| formula | symmetry | system | functional | calculated E_gap [eV] |
|---|---|---|---|---|
| orthorhombic AlSI | Pmn2_1 | - | HSE06+D3(BJ) | 2.07 |
| monoclinic AuSn3Sb (010) | P2_1/c | 8.9 Å film | HSEsol | 0.00 |
| hexagonal SrRuGe3 (10-10) | P6_3/mmc | 10.6 Å film | rev-vdW-DF2 | 0.00 |
| monoclinic Mo4ReS8Se2 | Cm | - | r2SCAN+D3(BJ)+SOC | 0.00 |
| monoclinic La2FeRhSi4 | Pm | - | MS1 | 0.00 |
| FeBi2F8 | C2/m | (010) surface, 3.7 Å film | HISS | 4.20 |
| SrLa3Zn2 | P4/mmm | (101) surface, 7.2 Å film | HSEsol | 0.00 |
| trigonal Ba2SrS3 (10-10) | P-3m1 | 11.4 Å film | DFT-HSE06 | 2.07 |
| trigonal Ru3Ir2Co (10-10) | P-3m1 | 9.2 Å film | DFT-PBEsol | 0.00 |
| tetragonal LaPt2SnP | P4/nmm | - | DFT-HSE06 | 0.00 |
| hexagonal VCu2 (10-10) | P6/mmm | 10.7 Å film | DFT (LDA) | 0.00 |
| tetragonal K5AuI4 | I4/mmm | - | DFT-HSE06 | 3.47 |
| monoclinic ordered Hf0.75Zr0.25PdGe | Pm | - | DFT-r2SCAN | 0.00 |
| tetragonal NaGaO2 (110) | I-42d | 3.7 Å film | MS1 | 3.39 |
| RuRh4 | I4/m | (001) surface, 3.8 Å film | DFT-PBEsol | 0.00 |
| triclinic TiSn2S2SeTe3 | P1 | - | rev-vdW-DF2 | 0.00 |
| HfZrSi2 | P4/mmm | - | DFT-PBEsol | 0.00 |
| Co5Ni2 | - | (001) film, about 11 Å thick ({210} on the underlying cubic axes), with Fe for the outermost Co | HISS | 0.00 |
| tetragonal ScFe4Si2 | P4_2/mnm | - | HISS | 0.00 |
| monoclinic Sc3AsTe (010) | P2_1/m | 3.9 Å film | TM | 0.00 |
| orthorhombic Al3B2P5 | Imm2 | - | DFT-HSE06 | 1.31 |
| Ti6C2O | P42/mnm | (001) surface, 18.3 Å film | HSEsol | 0.00 |
| trigonal Mg6PtAg2 (10-10) | P-3m1 | 4.1 Å film | DFT-HSE06 | 0.00 |
| orthorhombic Ti3MoIr (001) | Cmcm | 6.6 Å film | r2SCAN+SOC | 0.00 |
| tetragonal WPd4 (001) | I4/m | 3.8 Å film | DFT-HSE06 | 0.00 |
| monoclinic AsSe2 | C2/m | two-dimensional crystal, 2 layers | HSE06+D3 | 1.29 |
| tetragonal MgVGe | P4/nmm | - | DFT-HSE06 | 0.00 |
| LiCaCoH6 | - | (110) film, about 9 Å thick, with F for the outermost H | DFT-HSE06 | 4.00 |
| orthorhombic Hf3ZnO (110) | Cmcm | 6.4 Å film | vdW-DF-C09 | 0.00 |
| tetragonal ThCuPO | P4/nmm | - | DFT-PBEsol | 0.00 |
| 1T-CrTe2 | - | two-dimensional crystal, 3 layers | DFT-PBEsol | 0.00 |
| PtSSe | Cm | sheet, 1 layer | HSE06+D3 | 2.16 |